Calculated properties

Formula  Space group  Theory  Remark  Highest Γ-point phonon frequency [1/cm]
NbW3  P4/mmm, No. 123  r2SCAN meta-GGA  without LO-TO splitting  263